Within DFT-r2SCAN, Hf₂ZrIr₃ (Cmmm) is found to have a unscreened plasma energy of free electrons of 5.71 eV, a least unscreened plasma energy over polarisations of 5.02 eV, a lowest plasmon of 15.29 eV, a plasmonic quality −ε1/ε2 at 633 nm of 0.11, a sunlight absorbed by an opaque piece of 40 % and a daylight through a 10 nm film of 30 %. Within DFT-r2SCAN, Au₃Bi (P6₃/mmc) is found to have a unscreened plasma energy of free electrons of 5.31 eV, a least unscreened plasma energy over polarisations of 5.24 eV, a lowest plasmon of 11.47 eV, a plasmonic quality −ε1/ε2 at 633 nm of 0.50, a sunlight absorbed by an opaque piece of 32 % and a daylight through a 10 nm film of 20 %.